First-principles data

According to DFT-r2SCAN, Sc2AsS in I41/amd, No. 141 has a signed spin polarisation of the current (majority +, minority −) of 0.00 %, a smallest unscreened plasma frequency for any polarisation direction of 4.51 eV, an intraband plasma frequency maximised over crystal directions of 4.89 eV, a ρ × λ of 14.7 10⁻¹⁶ Ω m², a best-axis resistivity scaling figure of merit ρ0 × λ of 14.2 10⁻¹⁶ Ω m² and a ρλ along the worst axis of 16.0 10⁻¹⁶ Ω m². At the DFT-r2SCAN level, ReMnB2 in Pmc21, No. 26 shows a signed spin polarisation of the current (majority +, minority −) of 0.00 %, a smallest unscreened plasma frequency for any polarisation direction of 3.11 eV, an intraband plasma frequency maximised over crystal directions of 3.38 eV, a ρ × λ of 16.8 10⁻¹⁶ Ω m², a best-axis resistivity scaling figure of merit ρ0 × λ of 14.7 10⁻¹⁶ Ω m² and a ρλ along the worst axis of 19.1 10⁻¹⁶ Ω m².